Computed values

| compound | symmetry | case | functional | remark | result |
|---|---|---|---|---|---|
| Bi3 P1 Pt2 | P2₁, no. 4 | - | PBEsol | - | unit cell dimension a 6.487 Å; b-axis length 6.466 Å; unit cell dimension c 6.512 Å; crystallographic density D_x 12.77 g/cc; average nearest-neighbor distance ⟨d_NN⟩ 2.571 Å; conventional-cell β 93.86 ° |
| PbAl2ZrO6 | R32 | - | PBE | - | crystallographic density D_x 6.912 g/cc; average nearest-neighbor distance ⟨d_NN⟩ 1.991 Å; unit cell dimension a 5.344 Å; unit cell dimension c 13.06 Å; ⟨d⟩ from the Pb site to its 12 NNs 2.704 Å |
| ordered In₀.₅Al₀.₅Sb | P4̄m2, no. 115 | +0.8% uniaxial strain along [001] | r2SCAN | - | CBM effective mass 0.06 m_e |
| C2 Mo3 N4 Nb3 | P3̄m1, no. 164 | - | PET-MAD-S 1.6 (machine-learned potential) | - | bulk modulus B 279 GPa |
| Al3 As1 P2 | Imm2, no. 44 | - | GFN1-xTB (tight binding) | - | shear modulus (VRH average) 35.36 GPa; aggregate Young's modulus Y (VRH) 90.69 GPa |
| NbSiCSn | R3m | at 3 GPa | PBE | - | unit cell dimension a 3.171 Å; unit cell dimension c 46.10 Å; crystallographic density D_x 6.249 g/cc; average nearest-neighbor distance ⟨d_NN⟩ 2.206 Å; mean first-shell distance ⟨R⟩ for the Nb site 2.942 Å |
| Li4 O4 Si1 | Cmcm, no. 63 | - | vdW-DF-cx | - | CBM effective mass 0.60 m_e |
| B2 Hg1 O6 Sr2 | R3̄m, no. 166 | -3% biaxial strain in the (0001) plane, other dimensions held | PBE | doubtful | directionally averaged hole effective mass (harmonic mean) 1.236 m_e |